[LDA] V2BiLaO8 [I-4m2, tetragonal] (remark: doubtful: it includes the strain energy of another functional's geometry): energy of mixing from BiVO4 and LaVO4 in the I41/amd structure = 6.195 meV/atom